{"compound": "the gas-phase ligand exchange Cu(P(CH3)3)(acac) + BH3 → CuH(P(CH3)3) + BH2OC(CH3)(CHC(CH3)(O))", "system": "acac: acetylacetonate", "method": "transition-state theory with Eckart tunneling on ωB97M-V//ωB97X-D3(BJ)", "remark": "not checked against measurements", "decadic logarithm of the reaction rate constant in cm³ per molecule per second at 100 °C in the high-pressure limit": -15.9, "decadic logarithm of the reaction rate constant in cm³ per molecule per second at 200 °C in the high-pressure limit": -15.5, "decadic logarithm of the reaction rate constant in cm³ per molecule per second at 300 °C in the high-pressure limit": -15.2, "decadic logarithm of the reaction rate constant in cm³ per molecule per second at 400 °C in the high-pressure limit": -15.0}